First-principles data

Within DFT (PBEsol), Cs2LiSb (Cmcm) (remark: doubtful) is found to have a hole effective mass (harmonic mean over directions) of 1.931 m0.
TiV₂Si₆ (C222, orthorhombic) was studied in SevenNet-l3i5 (machine-learned potential), where its lowest ω_opt(Γ) (< 0 if imaginary) equals 110.9 cm⁻¹.
Within r2SCAN+D3(BJ), a 2D sheet of AgCuS₆ (C2/m, monoclinic) (2 layers) is found to have an electron work function of 5.1 eV.
Within hybrid DFT (HSE06), Gd₂Si₂O₇ (P2₁/c, monoclinic) is found to have a calculated VBM–CBM gap of 6.4 eV.
Within DFT (PBEsol), InAl₃P₂Sb₂ (Cm, monoclinic) is found to have a transverse acoustic velocity vT in polycrystalline form of 2.832 km/s and a Debye characteristic temperature from elastic data of 317.7 K.
A Bi-on-W substitution (next to 5 S and 1 Te) in a sheet of W₂S₃Te (1 in 12) was studied in r2SCAN+D3(BJ), where its energy of substitution equals 4.6 eV.
Neutral antisite Mn on the Mg sublattice (next to 12 Mg) in Mg₁₄MnBi (P6̄m2, hexagonal) (32-atom cell) was studied in HSE03, where its DOS near EF (about ±0.4 eV) equals 0.413 states/eV per atom, its spin polarization ratio near the Fermi energy equals -10.30 %, its total spin magnetic moment of the cell equals 12.2 Bohr magnetons and its highest spin magnetic moment among all atomic sites equals 4.602 Bohr magnetons.
A neutral missing Ni atom in Rb₂NiF₄ (I4/mmm, tetragonal) (28-atom cell) was studied in DFT (PBEsol), where its calculated largest spacing between adjacent energy levels near the Fermi level equals 2.466 eV.